r2SCAN predicts that a freestanding 0.74-nm-thick (111)-oriented thin film of Mo3Si [Pm-3n] (11 atomic layers, symmetric Si termination) has a relaxed interlayer spacing (layers 1 and 2 from the top) of 0.610 Å, a relaxed interlayer spacing (layers 2 and 3 from the top) of 0.654 Å and a relaxed interlayer spacing (layers 3 and 4 from the top) of 0.619 Å.
r2SCAN predicts that an In atom (bonded to 5 O; 3.92 Å from the defect) at an O vacancy holding one H (charge -1; as H on metal; the missing O was bonded to 2 In, 1 Ga and 1 Zn; nearest metals In at 1.7 Å, Zn at 2.2 Å, Ga at 2.3 Å, In at 3.1 Å and Ga at 3.4 Å) in amorphous In-Ga-Zn-O (In:Ga:Zn = 2:3:1) (remark: such values missed their lab check, which had only other elements; a learned potential made the glass; it may ionize in a larger cell; metals trap two of the electrons, and in HSE06 such forms are almost never as stable as charge +1) has a quadrupole coupling C_Q of ¹¹⁵In of 179 MHz and a field-gradient asymmetry η of 0.37.
HSE06 ΔSCF on r²SCAN+rVV10 geometries gives a surface O atom (bonded to H and 2 La, and to Al of the adsorbate; 0.2 Å above the adsorbate-free surface's top heavy atom) beside the adsorbed product of the step O-H* + AlMe3 → O-AlMe2* + CH4 on hydroxylated hexagonal La2O3(0001), with 10.0 OH per nm² (coverage 0.83 per nm²) (remark: its lab check passed, but had no case like this; one of several forms of this termination; the surface is metastable, as it has a lower form; the substrate's O line converged slowly; the product may have lower forms; a little less sure, as it converged slowly) a core-level O 1s binding-energy shift (relative to the substrate's own line) of 3.41 eV.
r²SCAN ΔSCF on r²SCAN+rVV10 geometries gives a C atom (bonded to N and 5 Ta of the surface) of reacted CF2 (split into C (on N and Ta) and 2 × F (on Ta)) on TaN(100) (cubic, clean, distorted) (coverage 0.65 × 10¹⁴ cm⁻²) (remark: not checked against measurements; the thin slab distorts; the surface is metastable, as it has a lower form; the slab is probably too thin, so it may be 0.4 eV off; other products may be lower) a core-level C 1s binding-energy shift (relative to C bonded to 2 F in gaseous CF2, after adding the adsorbate-free surface's work function) of -10.76 eV, an initial-state part of the C 1s shift (relative to C bonded to 2 F in gaseous CF2, after adding the adsorbate-free surface's work function) of -4.79 eV and a final-state (screening) part of the C 1s shift (relative to C bonded to 2 F in gaseous CF2, after adding the adsorbate-free surface's work function) of -5.97 eV.
HSE06 gives an O atom (bonded to 4 Hf at 2.14 to 2.27 Å; 2.4 Å from the defect's centre; 5.1 Å into the monoclinic HfO2 from the interface) at an O vacancy (charge 0; 5.9 Å into the monoclinic HfO2 from the interface) in a stack of monoclinic-phase (001) HfO2 on top of a-SiO2 (remark: one small model of the interface) an intrinsic-atomic-orbital (IAO) charge of O (ground state) of -0.78 e.
harmonic transition-state theory on r²SCAN+rVV10//rev-vdW-DF2 gives Ir(acac)2* + O* → Ir(acac)* + CH3C(O)2CHC(CH3)O* on Ir(100) (acac: acetylacetonate) (remark: the same calculation in rev-vdW-DF2 missed its lab check on barriers; the saddle is only one stage's, and another may be higher; the barrier may be too low, as DFT didn't follow the whole path; the barrier may be far too high, as the path may not begin at the reactant's lowest pose; DFT didn't follow the whole path; the saddle is mainly another motion than the bond's breaking) a log10 of the forward rate constant in s⁻¹ (200 °C, per site at unit coverages) of -1.7, a log10 of the forward rate constant in s⁻¹ (300 °C, per site at unit coverages) of 0.8, a log10 of the forward rate constant in s⁻¹ (400 °C, per site at unit coverages) of 2.5 and a log10 of the backward rate constant in s⁻¹ (300 °C, per site at unit coverages) of 1.8.
PBEsol on rescaled r²SCAN geometries predicts that the bound O–vacancy pair, with the vacancy on the Ti site, in Ti2CN [I4_1/amd] (O adjacent to 5 Ti, with C of the host shifted off the regular lattice sites) (remark: not checked against measurements; the lowest interstitial has a host atom off its site, which may take a high barrier to reach; in the undisturbed crystal it would dissolve less, bind to vacancies much more strongly and perhaps move faster) has a binding energy of interstitial O to the vacancy (positive if they attract, without zero-point energy) of 4.28 eV and a binding energy of interstitial O to the vacancy (positive if they attract, with zero-point energy from r2SCAN) of 4.28 eV.
ωB97M-V//r²SCAN+rVV10 gives the reaction O-InMe(dmp)* + H2O → O-In(OH)(dmp)* + CH4 (co-reactant's ligand exchange; following O-H* + InMe2(dmp) → O-InMe(dmp)* + CH4; the grafted In is bonded to two OH of the surface; dmp = 3-dimethylaminopropyl) on hydroxyl-covered β-Ga2O3(010) surface bearing 5.8 terminal and 5.8 bridging OH groups nm⁻² (cell cross-section 1.37 nm² parallel to the surface) (remark: not checked against measurements) an adsorption energy before reaction (negative if bound) of -0.84 eV, a reaction energy (from the separated reactants to the separated products) of -0.64 eV, a reaction energy (from the separated reactants to the separated products, at the best site found) of -1.78 eV, a reaction energy (from the separated reactants to the adsorbed products, before desorption) of -0.87 eV and a desorption energy of the gaseous product of 0.23 eV.
HSE06 on r²SCAN geometries gives an O atom (bonded to 3 Ga; 2.64 Å from the defect) at interstitial H (charge -1; as H on metal; nearest metals Ga at 1.8 Å, In at 1.9 Å, Ga at 2.2 Å, Ga at 3.2 Å and Ga at 3.3 Å) in amorphous In-Ga-Zn-O (In:Ga:Zn = 1:4:1) (remark: such values missed their lab check; a learned potential made the glass; usually not the lowest form at this charge; includes a lasting rearrangement of the glass) a quadrupole coupling C_Q of ¹⁷O of 6.18 MHz.
DD-r²SCAN predicts that O on C's site in C [Fd-3m] (net spin 1 μB at charge -1 and 0 μB at charge -2) has a transition level above valence band (-1/-2) of 5.37 eV and a transition level below conduction band (-1/-2) of 0.22 eV.
r²SCAN+rVV10 predicts that the band of the O-H stretch of hydrogen-bonded OH bonded to Hf and In (one mode per cell) at the reacting site after the step O-H* + InMe3 → O-InMe2* + CH4 on hydroxyl-terminated monoclinic HfO2(-111) with 2.3 terminal and 2.3 bridged OH per nm² (cell covering 1.3 square nanometres) (remark: such values missed their lab check in r2SCAN+rVV10; noisy force constants; the product may have lower forms) has a harmonic wavenumber of 3727 cm-1 and a harmonic wavenumber with D in place of H of 2712 cm-1.
HSE06-D3(BJ) gives the band of the umbrella of CH3 bonded to N (mixed with the antisymmetric deformation of CH3 bonded to Si; 2 modes per cell) at the reacting site after the step SiMe3(NMe2) → SiMe3* + NMe2* on pristine MgO(100) (cell covering 1.4 square nanometres) (remark: not checked against measurements; the product may have lower forms) an infrared intensity (per cell, field normal to the surface) of 5.1 km/mol.